Calculated properties

DFT (r2SCAN) run on Ca1 Mg3 Zn3 (space group P63/m) finished: nearest neighbours (Zn–Zn) = 2.74 Å, nearest neighbours (Mg–Zn) = 2.75 Å, nearest neighbours (Ca–Zn) = 3.00 Å
DFT (r2SCAN) run on Y4Ge3S12 (space group R3c) finished: electron density of states mass = 7.2 m_e, effective density of conduction states at 300 K = 4.9e+20 per cm³, distance to the next conduction band = 0.00 eV, hole mass = 1.8 m_e, hole density of states mass = 3.1 m_e, effective density of valence states at 300 K = 1.4e+20 per cm³
DFT (r2SCAN) run on Cu finished: energy of formation = 0.0 eV/atom
DFT (r2SCAN) run on Ca2 O6 Ti1 Zr1 (space group P21/c) finished: quadrupole coupling size (Zr) = 7.23 MHz, highest NQR line (Zr) = 1.93 MHz, field gradient Vzz (Ti) = 0.72 ×10²¹ V/m², field gradient's asymmetry (Ti) = 0.95, quadrupole coupling size (Ti) = 4.31 MHz, highest NQR line (Ti) = 0.833 MHz
DFT (r2SCAN) run on Hf1 Ni7 (space group Fm-3m) finished: net spin moment (with spin-orbit coupling) = 3.02 μB per formula unit
r2SCAN+rVV10 run on Ac1 K3 Sm2 Te6 (space group C2/m) finished: mean electron mass = 0.50 m_e
r2SCAN+rVV10 run on C6H13Cl3CoN2 (space group P21) finished: magnetisation = 0.14 T
hybrid DFT (HSE06) run on Ge1 Ru3 Ti2 (space group Cmmm) finished: computed band gap = 0.0 eV
DFT (r2SCAN) run on Ca4 N8 Ta3 Zr1 (space group R-3m) finished: interband ε2 (0.5 eV) = 8.7, interband ε2 (0.75 eV) = 2.7, interband ε2 (1 eV) = 1.2, interband ε2 (1.25 eV) = 0.87, interband ε2 (1.5 eV) = 0.69, interband ε2 (2 eV) = 2.5
r2SCAN+rVV10 shifted to the HSE06 gap run on Br8 Rb1 Tl2 U1 (space group P2/m) finished: refractive index at long wavelengths = 2.07, electronic permittivity = 4.27, refractive index at 589 nm = 2.08, birefringence at long wavelengths = 0.139, birefringence at 589 nm = 0.180, onset of direct absorption at 1 per μm = 1.63 eV
r2SCAN+rVV10 run on Ac6 Cr1 S14 Si2 (space group P1) finished: electrons per atom (filled shells, Cr 3d) = 4.7, band centre from the valence band top (filled shells, Cr 3d) = -1.92 eV, electrons per atom (filled shells, Ac 6d) = 1.8, electrons per atom (filled shells, Ac 5f) = 0.4, band centre from the valence band top (filled shells, Ac 5f) = -3.18 eV, electrons per atom (filled shells, Si 3p) = 2.2
r2SCAN+rVV10 shifted to the HSE06 gap run on C10H10CuN6O6 (space group P-1) finished: onset of direct absorption at 1 per μm = 3.93 eV, computed onset above band gap = 0.25 eV, onset of direct absorption at 10 per μm = 4.41 eV, direct absorption at 589 nm = 0.00 per μm, efficiency of an ideal solar cell 0.5 μm thick by direct absorption = 0.1 %
DFT (r2SCAN) run on NaRh2SiP (space group I4mm) finished: nearest neighbours (Rh–P) = 2.34 Å, nearest neighbours (Rh–Si) = 2.37 Å, nearest neighbours (Na–P) = 3.07 Å
DFT (r2SCAN) run on Ir3 Mg1 Rh4 (space group C2/m) finished: interband ε2 (3 eV) = 15, interband ε2 (5 eV) = 5.4
DFT (r2SCAN) run on BaPaMoO6 (space group P-31c) finished: mean electron mass = 2.30 m_e
DFT (r2SCAN) run on melilite-type Y2Be2SiO7 finished: elastic constant (C11) = 320 GPa, elastic constant (C12) = 124 GPa, elastic constant (C13) = 92.9 GPa, elastic constant (C33) = 297 GPa, elastic constant (C44) = 83.0 GPa, elastic constant (C66) = 113 GPa
DFT (r2SCAN) run on Ag1 As2 Ca1 Cu2 (space group P-3m1) finished: resistivity times mean free path along worst axis = 36.4 ×10⁻¹⁶ Ω m²
r2SCAN+rVV10 run on Br1 Cl1 Cs1 In1 (space group R3m) finished: distance to the next valence band = 1.50 eV
r2SCAN+rVV10 shifted to the HSE06 gap run on K3 Na1 Np2 Se6 (space group C2/m) finished: refractive index at long wavelengths = 2.25, electronic permittivity = 5.06, refractive index at 589 nm = 2.43, birefringence at long wavelengths = 0.161, birefringence at 589 nm = 0.268, onset of direct absorption at 1 per μm = 2.46 eV
DFT (r2SCAN) run on Cu3 Ni1 Sb4 Sr2 (space group P-4m2) finished: electrons per atom (filled shells, Sb 5p) = 4.1, band centre from the Fermi level (filled shells, Sb 5p) = -3.38 eV
DFT (r2SCAN) run on Ca1 La1 N2 Rh2 (space group P-4m2) finished: volume = 17 Å³/atom
DFT (r2SCAN) run on Ba1 Mg2 Zn2 (space group I4/mmm) finished: elastic constant (C11) = 42.8 GPa, elastic constant (C12) = 32.0 GPa, elastic constant (C13) = 29.1 GPa, elastic constant (C33) = 51.7 GPa, elastic constant (C44) = 25.8 GPa, elastic constant (C66) = 15.4 GPa
hybrid DFT (HSE06) run on Br9 Cs3 Nb2 (space group P63/mmc) finished: computed least direct gap = 1.19 eV
DFT (r2SCAN) run on In4 Pt2 Sr1 (space group Pnma) finished: states at the Fermi level per eV per atom of its element (Sr 4d) = 0.43, states at the Fermi level per eV per atom of its element (Pt 5d) = 0.22, states at the Fermi level per eV per atom of its element (In 5s) = 0.073, states at the Fermi level per eV per atom of its element (In 5p) = 0.37
r2SCAN+rVV10 run on C2H5N4O3PZn (space group P21/c) finished: elastic constant (C44) = 13.0 GPa, elastic constant (C55) = 13.0 GPa, elastic constant (C66) = 13.7 GPa, elastic constant (C15) = -4.3 GPa, elastic constant (C25) = 1.3 GPa, elastic constant (C35) = -9.7 GPa
DFT (r2SCAN) run on Au7 Pd5 Sr1 (space group Imm2) finished: permittivity at 633 nm (ε1) = -5.0, permittivity at 633 nm (ε2) = 14
r2SCAN+U run on K1 Mn6 O24 P7 (space group P21/m) finished: mean electron mass = 0.49 m_e
DFT (r2SCAN) run on C1 Co2 P2 Sr2 (space group C2/m) finished: elastic constant (C11) = 189 GPa, elastic constant (C12) = 21.5 GPa, elastic constant (C13) = 40.9 GPa, elastic constant (C22) = 168 GPa, elastic constant (C23) = 52.2 GPa, elastic constant (C33) = 119 GPa
DFT (r2SCAN) run on Pd1 Sr2 Zn6 (space group P-3m1) finished: states at the Fermi level = 0.42 per eV per atom
DFT (r2SCAN) run on Hf2AlSi3 (space group Amm2) finished: reflectance (450 nm) = 50 %, reflectance (550 nm) = 49 %, reflectance (633 nm) = 48 %, reflectance (650 nm) = 48 %
r2SCAN+rVV10 run on Rb2CeI6 (space group P21/c) finished: mean Bader charge (Rb) = 0.84 e, mean Bader charge (Ce) = 1.85 e, mean Bader charge (I) = -0.59 e
DFT (r2SCAN) run on Ga5 Ni2 Y1 (space group Immm) finished: mean Bader basin volume (Y) = 16.4 Å³, mean Bader basin volume (Ni) = 15.2 Å³, mean Bader basin volume (Ga) = 16.2 Å³